DFT results

Formula	Symmetry	Case	Method	Result	experiment
white tin (tin)	-	under 8 GPa pressure	DFT-PBE	N(E) within ~0.2 eV of EF 0.428 states/eV per atom; average Fermi velocity 13.53 10⁵ m/s; orientationally averaged unscreened plasma frequency 9.540 eV; free-carrier plasma energy in the ab plane 9.767 eV; ωp ∥ c 9.069 eV; directionally averaged resistivity–mean free path product 7.936 10⁻¹⁶ Ω m²	-
Ca3NSb	Pm-3m	+1.6% uniaxial strain along [001]	DFT-PBEsol	me* 0.15 m₀	-
zinc oxide (ZnO)	-	+2.25% (0001) biaxial strain, out-of-plane dimension fixed	DFT (LDA)	calculated Eg (direct) 0.989 eV	unstrained ZnO (wurtzite, P63mc): band gap = 3.4 eV (300 K)
BaZn	Pm-3m, #221	using the BaHg cell parameters	DFT-PBEsol	N(E) within ~0.2 eV of EF 0.774 states/eV per atom; average Fermi velocity 6.036 10⁵ m/s	-
TaW2Nb	Pmmm, #47	-	DFT-PBEsol	N(E) within ~0.2 eV of EF 0.659 states/eV per atom; average Fermi velocity 6.965 10⁵ m/s; polycrystalline shear modulus in the Voigt-Reuss-Hill approximation 81.97 GPa; Hill Young's modulus EH 222.4 GPa; Hill-averaged Poisson ratio 0.357; longitudinal acoustic velocity (polycrystalline average) 4.769 km/s	-
CaZn2Sb2	P-3m1, #164	(0001) plane strained biaxially by -1%	optB86b-vdW	N(E) within ~0.2 eV of EF 0.035 states/eV per atom; ΔE vs. the undeformed cell 1.481 meV atom⁻¹; mean in-plane stress (negative in compression) -0.994 GPa	-
Ga2PSb	P3m1, #156	-	r2SCAN+D4	N(E) within ~0.2 eV of EF 0.023 states/eV per atom	-
marcasite-type FeSe2	Pnnm	+2.4% biaxial strain in the (100) plane	DFT-HSE06	calculated band-gap energy 1.60 eV	unstrained FeSe2 (orthorhombic, Pnnm): band gap = 1.0 eV